Calculated properties

1. Rh/Ag(111) (single adatom, B step, triangular microfacet): transition-state theory on PBEsol with r2SCAN+rVV10's prefactor (remark: the same calculation in r2SCAN+rVV10 missed its lab check on barriers; the adatom is metastable, as it's lower once it enters or rearranges the surface) rate per path of descending the step by a hop (25 °C) 0.0016 s⁻¹, rate per path of descending the step by a hop (100 °C) 1.8 s⁻¹, rate per path of descending the step by a hop (250 °C) 5100 s⁻¹, rate per path of descending the step by a hop (400 °C) 420000 s⁻¹
2. Mg/Al(111) (single adatom, B step, triangular microfacet): transition-state theory on PBEsol with r2SCAN+rVV10's prefactor (remark: the same calculation in r2SCAN+rVV10 missed its lab check on barriers; only a scale, as the barrier is under 3 kT) rate per path of descending the step by a hop (400 °C) 1.1e+11 s⁻¹